Calculated properties

PBEsol gives Y4BiAsO4 (C2/m) a mean atomic volume of 18.7 Å³/atom.
PBEsol gives Ga4PAs2Sb (P3m1) a G_Hill of 38.04 GPa, an E_VRH of 95.62 GPa, a stiffness matrix element C11 of 119.4 GPa, a stiffness matrix element C12 of 45.01 GPa, a stiffness matrix element C13 of 28.82 GPa and a stiffness matrix element C33 of 145.8 GPa.
LAK predicts that GeSb2Se4 (I-4m2) has a mean atomic volume of 27.7 Å³/atom.
HSE06 predicts that cubic CeO2 (+1.5% [111] uniaxial strain) has a computed energy gap of 3.44 eV. Experimentally, unstrained CeO2 (cubic, Fm-3m) has a band gap of 3.2 eV.
WC gives Fe7Co6Ni (P2/m) a total magnetic moment per atom of 2.19 Bohr magnetons per atom.
PET-OMat-S (machine-learned potential) predicts that NbTiN2 (P-6m2) has a lowest zone-centre optic mode frequency (negative when imaginary) of 221.6 cm^-1.
non-SCC DFTB (tight binding) predicts that SiO2 (Ima2) (-1% uniaxial strain along [100]) has an E(ε) − E(0) of 0.180 meV/atom and a σ (uniaxial, tension positive) of -0.320 GPa.
PBEsol predicts that ordered Sc0.75Ga0.25N (P2_1/m) has a hole effective mass mh* harmonically averaged over directions of 0.524 m_0.
PBEsol gives ordered Sn0.5Ge0.5 (R-3m) (remark: doubtful) a mean Fermi speed of 7.140 10⁵ m/s.
HSE06@PBE predicts that Li2Ta4O11 (R-3c) has a computed energy gap of 5.28 eV.
RPBE+D3 gives epsilon-InSe (-1.6% equibiaxial strain in (0001)) an E(ε) − E(0) of 3.684 meV/atom and an avg. in-plane stress (+ = tension) of -1.213 GPa.
RPBE predicts that PdSe (P4_2/m) (+3% equibiaxial strain in (001)) has a computed energy gap of 0.00 eV. Measurements on PdSe (B34, P42/m) find a band gap of 0.2 eV (polycrystal, thermal gap, n-type).
MACE-MPA-0 (machine-learned potential) gives ordered W0.5Mo0.5N (P-6m2) a mean atomic volume of 10.2 Å³/atom.
LDA predicts that ZnSiN2 (P-6m2) has a mean atomic volume of 11.1 Å³/atom.
PBE predicts that GaSb2 (Pa-3) has a calculated density of 6.392 g/cm3, an average nearest-neighbor distance of 2.862 Å, a length of lattice vector a of 6.879 Å and an average of the 6 shortest interatomic distances from the Ga site of 2.862 Å.
LDA gives ScInGeS (P3m1) a ΔHf of -0.75 eV per atom.
PBEsol gives ordered Mg0.5Zn0.5O (Cm) (-1% equibiaxial strain in (010)) a length of lattice vector a of 11.65 Å, a b of 3.305 Å, a c of 7.545 Å, a calculated density of 4.299 g/cm3, an average nearest-neighbor distance of 1.964 Å and a shortest Zn–X distance (X in the first shell) of 1.963 Å.
PBEsol predicts that ZnWO3 (R-3c) has a ΔHf of -1.59 eV per atom.
r²SCAN predicts that PtGe (F-43m) (remark: doubtful: it includes the strain energy of another functional's geometry) has a total energy with respect to the Pnma structure of 270.1 meV/atom.
TPSS gives Sr2RuHfO6 (P4/mmm) (remark: doubtful: it includes the strain energy of another functional's geometry) a ΔHf of -2.61 eV per atom.
PBE predicts that h-TiAl2 has a near-Fermi-level density of states (DOS, window half-width ≈ 0.2 eV) of 0.429 states/eV per atom.
MACE-MPA-0 (machine-learned potential) predicts that Ba2ZrTiO6 (Amm2) has a mean atomic volume of 14.6 Å³/atom.
PBEsol gives YAl3N4 (C2/m) (in the YSc3N4 lattice) an effective mass of electrons of 0.57 m_0.
LDA predicts that In2Ga2Sb3P (R3m) (+4.5% uniaxial strain along [11-20], other dimensions held) (remark: doubtful: it includes the strain energy of another functional's geometry) has an E(ε) − E(0) of 37.30 meV/atom.